## trigonal Hg$_{3}$Zn$_{5}$S$_{6}$Se$_{2}$ [P3m1], mercury-site gallium (site 3 of 3), on 1 of 9 sublattice sites
HSE06 results
remark: doubtful: it includes the strain energy of another functional's geometry
substitution energy: -0.1 eV

## pyrite-type GeN$_{2}$, germanium-site lithium, on 1 of 8 sublattice sites
PBEsol results
substitution energy: 1.9 eV

## monoclinic Y$_{4}$CuIn [P2$_{1}$/m], yttrium-site strontium (12-fold site), on 1 of 16 sublattice sites
LDA results
remark: doubtful: it includes the strain energy of another functional's geometry
substitution energy: 0.4 eV

## orthorhombic calcium orthostannate (Ca$_{2}$SnO$_{4}$) [Pbam], tin-site tantalum, on 1 of 4 sublattice sites
LAK results
remark: doubtful: it includes the strain energy of another functional's geometry
substitution energy: -2.6 eV

## CoCu3Al4 [P4/mmm], Hg substituting for Al (next to 6 Al and 8 Cu), 1 in 16
PBEsol results
substitution energy: 0.6 eV

## trigonal WAlC$_{2}$ [P3m1], carbon-site boron (next to 1 Al and 3 W), on 1 of 18 sublattice sites
rMS-RPBEl results
remark: doubtful: it includes the strain energy of another functional's geometry
substitution energy: 0.5 eV

## tetragonal BaSrMn$_{2}$O$_{5}$ [P4/mmm], manganese-site nickel, on 1 of 8 sublattice sites
N12 results
remark: not the ground state; doubtful: it includes the strain energy of another functional's geometry
substitution energy: 1.4 eV

## shortite Na$_{2}$Ca$_{2}$C$_{3}$O$_{9}$, carbon-site boron (site 1 of 2), on 1 of 6 sublattice sites
PET-OMat-S (machine-learned potential) results
substitution energy: -1.0 eV

## tetragonal MgHgS$_{2}$ [I$\bar{4}$2d], sulfur-site bromine, on 1 of 16 sublattice sites
HSE06 results
remark: doubtful: it includes the strain energy of another functional's geometry
substitution energy: 0.8 eV

## monoclinic tungsten diphosphide, tungsten-site strontium, on 1 of 12 sublattice sites
TM results
remark: doubtful: it includes the strain energy of another functional's geometry
substitution energy: 3.4 eV

## tetragonal PtNiAl$_{2}$ [I$\bar{4}$m2], platinum-site silver, on 1 of 9 sublattice sites
TM results
remark: doubtful: it includes the strain energy of another functional's geometry
substitution energy: 1.9 eV

## monoclinic SbP$_{5}$ [Cm], phosphorus-site arsenic (site 2 of 5), on 1 of 30 sublattice sites
SCAN+rVV10 results
remark: doubtful: it includes the strain energy of another functional's geometry
substitution energy: 0.0 eV